Simulation summary

Task: estimate the r²SCAN+rVV10 result for a short-circuited Ru(0001)/Hf0.5Zr0.5O2(111)/Ru(0001) capacitor with a polar Pca2_1 film (6 cation planes thick, ordered alloy, hcp Ru strained to fit the film, abrupt single-domain model, polarization counted from cubic fluorite, with Mo in place of the metal of the electrode's first plane at its top interface, polarized toward the top interface) (remark: not checked against measurements).
Answer: change in the top-interface n-type Schottky barrier height relative to the unmodified interface -0.74 eV